the aqueous reaction Si(OH)3(OC(O)(CH3)) + H3PO4 → CH3COOH + Si(OH)3(OP(O)(OH)2) (undissociated molecules at 1 mol/L in pure water, no explicit solvent) was studied in ωB97M-V/C-PCM//B3LYP-D4 (remark: checked against only a few measurements), where its Gibbs free energy change for the reaction at 25 °C equals -17.7 kJ mol⁻¹.

the aqueous reaction H2F2O2Si2 (SMILES F[Si]1(F)O[SiH2]O1) + H3PO4 → SiF2(OSiH2OH)(OP(O)(OH)2) (undissociated molecules at 1 mol/L in pure water, no explicit solvent) was studied in ωB97M-V/SMD//B3LYP-D4 (remark: checked against only a few measurements), where its Gibbs free energy change for the reaction at 25 °C equals -92.2 kJ mol⁻¹ and its E_el(products) − E_el(reactants) equals -142.3 kJ mol⁻¹.

the transformation of HF plus GeF(OH)(SiH3)2 into GeF2(OH)(SiH3) plus SiH4 under aqueous conditions (undissociated molecules at 1 mol/L in pure water, no explicit solvent) was studied in DLPNO-CCSD(T)/CBS//B3LYP-D4 plus ωB97M-V/SMD solvation (remark: checked against only a few measurements; the continuum hydrates HF too weakly), where its Gibbs free energy change for the reaction at 25 °C equals -59.9 kJ mol⁻¹.

the transformation of HF plus Sn(OH)3(NHSnF3) into SnF4 plus Sn(OH)3(NH2) under aqueous conditions (undissociated molecules at 1 mol/L in pure water, no explicit solvent) was studied in PBE0-D3(BJ)/SMD//B3LYP-D4 (remark: checked against only a few measurements; the continuum hydrates HF too weakly), where its Gibbs free energy change for the reaction at 25 °C equals -4.3 kJ mol⁻¹.

the transformation of HF plus Sn(OH)(OSnOH) into SnF(OH) plus Sn(OH)2 under aqueous conditions (undissociated molecules at 1 mol/L in pure water, no explicit solvent) was studied in PBE0-D3(BJ)/SMD//B3LYP-D4 (remark: checked against only a few measurements; the continuum hydrates HF too weakly), where its Gibbs free energy change for the reaction at 25 °C equals -52.0 kJ mol⁻¹.

the transformation of H2O plus Si(OH)3(CF3) into CHF3 plus Si(OH)4 under aqueous conditions (undissociated molecules at 1 mol/L in pure water, no explicit solvent) was studied in DLPNO-CCSD(T)/CBS//B3LYP-D4 plus ωB97M-V/SMD solvation (remark: checked against only a few measurements), where its Gibbs free energy change for the reaction at 25 °C equals -138.6 kJ mol⁻¹.

Within PBE0-D3(BJ)/SMD//B3LYP-D4, the step [Si(O)(OSiH3)3]⁻ + HF → [Si(O)F(OSiH3)2]⁻ + SiH3(OH) in aqueous medium (undissociated molecules at 1 mol/L in pure water, no explicit solvent) (remark: checked against only a few measurements; the continuum hydrates HF too weakly; continuum solvation is poor at so high a charge) is found to have a Gibbs free energy change for the reaction at 25 °C of -34.9 kJ mol⁻¹.

Within LC-ωPBE-D3(BJ)/SMD//B3LYP-D4, the reaction in water with reactants H3PO4 and Al(OH)2(PH2)(H2O) and products P(O)(OH)2(OAl(OH)2(H2O)) and PH3 (undissociated molecules at 1 mol/L in pure water, no explicit solvent) (remark: checked against only a few measurements) is found to have a Gibbs free energy change for the reaction at 25 °C of -126.5 kJ mol⁻¹.